| compound | symmetry | functional | result |
|---|---|---|---|
| Ag2 Cu1 F6 Ni1 | #14 | r2SCAN+U shifted to the HSE06 gap | refractive index (589 nm, 22° from c) 1.66; refractive index nb at 589 nm 1.71; RI at 589 nm (vibration direction 11° from a) 1.72 |
| O11 Pd4 Sr4 | #6 | r2SCAN shifted to the HSE06 gap | refractive index at 589 nm nearly normal to the ab plane 4.34; refractive index nb at 589 nm 4.17; RI at 589 nm (vibration direction 6° from a) 4.58 |
| BiSnO2F | P21/m | r2SCAN shifted to the HSE06 gap | refractive index (589 nm, 6° from c) 2.31; refractive index nb at 589 nm 2.38; n (λ = 589 nm, E nearly ⊥ bc) 2.44 |
| Gd1 K2 O8 Rb1 Ta2 | #164 | r2SCAN shifted to the HSE06 gap | n⊥c (λ = 589 nm) 1.76; refractive index nc at 589 nm 1.82 |
| Nd1 Rb1 Te4 | #125 | r2SCAN+rVV10 shifted to the HSE06 gap | n⊥c (λ = 589 nm) 4.57; refractive index nc at 589 nm 2.69 |
| Hf7 O16 Si1 | #2 | r2SCAN shifted to the HSE06 gap | refractive index at 589 nm for light polarized at 43° to b 2.02; refractive index (589 nm, 17° from c) 2.08; RI at 589 nm (vibration direction 48° from a) 2.09 |
| BaSrCdBiAs | Cmc21 | r2SCAN shifted to the HSE06 gap + SOC | RI at 589 nm (along a) 3.81; refractive index nb at 589 nm 3.92; refractive index nc at 589 nm 4.13 |
| Cl6 Cr1 Li1 Sn1 | #163 | r2SCAN+U shifted to the HSE06 gap | n⊥c (λ = 589 nm) 2.21; refractive index nc at 589 nm 2.25 |
| Fe4Ti2O9 | Cc | r2SCAN+U shifted to the HSE06 gap | refractive index nb at 589 nm 2.25; n (λ = 589 nm, E nearly ⊥ bc) 2.38; refractive index (589 nm, 5° from c) 2.59 |
| SrFe(PO4)F2 | P21/c | r2SCAN+U shifted to the HSE06 gap | refractive index (589 nm, 56° from c) 1.70; refractive index nb at 589 nm 1.74; RI at 589 nm (vibration direction 28° from a) 1.82 |
| V2I3Br | C2/m | r2SCAN+U+rVV10 shifted to the HSE06 gap | refractive index at 589 nm normal to the bc plane 2.11; refractive index nc at 589 nm 2.19; refractive index nb at 589 nm 2.19 |
| Cs2 Pb2 Se1 Te2 | #12 | r2SCAN shifted to the HSE06 gap + SOC | refractive index at 589 nm normal to the bc plane 2.78; refractive index nc at 589 nm 3.03; refractive index nb at 589 nm 3.66 |